[rev-vdW-DF2] α-cristobalite SiO2(101) with 4.9 single silanols per nm², band of the bend of OH bonded to Si (mixed with the Si-O stretch of OH bonded to Si; motion of the slab's own bonds; one mode per cell) at the reacting site after the step O-HfBr3* + H → O-HfBr2* + HBr (earlier: HfBr4 binds at O-H and loses Br as HBr), 1.6 nm² cell (remark: not checked against measurements; the product may have lower forms): infrared intensity I⊥ (per cell, field perpendicular to the surface plane) = 0.0 km/mol